Simulation summary

Q: What does r2SCAN meta-GGA give for a Ga atom (bonded to 4 O; 3.67 Å from the defect) at interstitial H (charge +1; as a hydroxyl; nearest metals Ga at 2.3 Å, Ga at 2.6 Å, Ga at 2.7 Å, Ga at 2.7 Å and Ga at 2.9 Å) in amorphous-phase Ga2O3 (remark: not checked against measurements; a learned potential made the glass; without the cell's charged background, about 0.2 eV higher per unit of positive charge; with the core hole its sign may differ)?
A: The initial-state contribution to the Ga 1s binding energy shift from the average over Ga atoms in the defect-free film is -0.03 eV and the Ga 1s BE shift (initial state only, same atom, defective minus pristine) is 0.01 eV.

Q: What does r2SCAN meta-GGA give for a Ga atom (bonded to 4 O; 3.43 Å from the defect) at an O vacancy holding two H (charge +2; as one H on metal and a hydroxyl; the missing O was bonded to 3 Ga; nearest metals Ga at 1.8 Å, Ga at 1.8 Å, Ga at 2.5 Å, Ga at 3.3 Å and Ga at 3.4 Å) in Ga-Zn-O in the amorphous phase (Ga:Zn at. ratio 5:1) (remark: not checked against measurements; a learned potential made the glass; without the cell's charged background, about 0.2 eV higher per unit of positive charge; with the core hole its sign may differ)?
A: The initial-state contribution to the Ga 1s binding energy shift from the average over Ga atoms in the defect-free film is 0.36 eV and the Ga 1s BE shift (initial state only, same atom, defective minus pristine) is 0.01 eV.

Q: What does r2SCAN meta-GGA give for a Ga atom (bonded to 4 O; 2.80 Å from the defect) at an O vacancy (charge 0; the missing O was bonded to 1 In, 2 Ga and 1 Zn; nearest metals Ga at 1.5 Å, Zn at 1.8 Å, In at 2.3 Å, Ga at 2.8 Å and Zn at 3.1 Å) in amorphous oxide with a metal composition of In:Ga:Zn = 1:4:1 (remark: not checked against measurements; a learned potential made the glass; with the core hole its sign may differ)?
A: The initial-state contribution to the Ga 1s binding energy shift from the average over Ga atoms in the defect-free film is 0.42 eV and the Ga 1s BE shift (initial state only, same atom, defective minus pristine) is 0.23 eV.

Q: What does r2SCAN meta-GGA give for a Ga atom (bonded to 4 O; 3.55 Å from the defect) at an O vacancy (charge +2; the missing O was bonded to 3 Ga; nearest metals Ga at 2.1 Å, Ga at 2.4 Å, Ga at 3.0 Å, Ga at 3.1 Å and Ga at 3.6 Å) in In-Ga-O in the amorphous phase (In:Ga at. ratio 1:5) (remark: not checked against measurements; a learned potential made the glass; includes a lasting rearrangement of the glass; without the cell's charged background, about 0.2 eV higher per unit of positive charge; with the core hole its sign may differ)?
A: The initial-state contribution to the Ga 1s binding energy shift from the average over Ga atoms in the defect-free film is -0.07 eV and the Ga 1s BE shift (initial state only, same atom, defective minus pristine) is -0.04 eV.